Simulation summary

YSc2S3 in P-3m1, -1% uniaxial strain along [11-20] by MACE-MPA-0 (machine-learned potential) => strain energy per atom 0.618 meV/atom, longitudinal stress in uniaxial tension (+) or compression (−) -1.063 GPa
cesium potassium tin fluoride CsKSnF6 in P312 by SevenNet-l3i5 (machine-learned potential) (remark: without LO-TO splitting) => highest phonon wavenumber at q = 0 (without LO–TO splitting) 500 1/cm
niobium tungsten chromium nitride Nb4WCr3N4 in Amm2 by PBEsol+DMFT => largest paramagnetic-state d-shell local moment at long times 0.098 Bohr magnetons, max. instantaneous d moment 1.945 Bohr magnetons, ratio of the quasiparticle effective mass to the band mass 1.175
cadmium tin oxide CdSnO2 in Imma by GW (G0W0 from HSE06) => computed electronic band gap 1.6 eV
beta-tridymite silicon(IV) oxide in P6_3/mmc by BLYP => electron effective mass m* 0.61 m_0; vs measured: SiO2 (amorphous): electron mass = 0.5 m_e (film, tunnelling effective mass, thermally grown thin oxide, Fowler-Nordheim tunnelling)
calcium lutetium ruthenium oxide Ca2LuRuO6 in C2/m by HSE06 => atomic volume 13 Å³ per atom
hafnium zirconium carbide HfZr5C6 in C2/m by LDA => computed electronic band gap 0.0 eV
Sr2AgO2Br in R-3m by HSE06 (remark: doubtful: it includes the strain energy of another functional's geometry) => ΔHf -2.1 eV atom⁻¹
La3Cu2Sn4 in C2/m by r2SCAN => cell length a 11.94 Å, b-axis lattice constant 4.576 Å, lattice parameter c 9.005 Å, D_calc 7.028 g/cm3, mean distance to the closest neighbouring atom 2.779 Å, β (conventional cell) 101.9 deg
Cr2Ir3Pt3 intermetallic in Fmmm by PET-OMat-S (machine-learned potential) => atomic volume 14 Å³ per atom
K3AuSn4 intermetallic in Pmmn, pressurized to 1 GPa by M06-SX => computed electronic band gap 0.9 eV
YPdAl5 intermetallic in P4/mmm, ε_[100] = +0.5%, uniaxial by HSE06 => atomic volume 18 Å³ per atom
1T-Sc2CCl2 by HSE06+D3(BJ) => atomic volume 17 Å³ per atom
Cs3RbNa2BiAs in P3m1 by HSE12s => computed minimum vertical band gap 0.527 eV
Ag2CdSiSe4 in I-42m by PBEsol (remark: without LO-TO splitting) => highest phonon wavenumber at q = 0 (without LO–TO splitting) 400 1/cm
BeCd2Te2Se in Cm by PBEsol => speed of sound (shear waves, polycrystal) 1.714 km s⁻¹, Debye temperature from elastic constants 188.8 K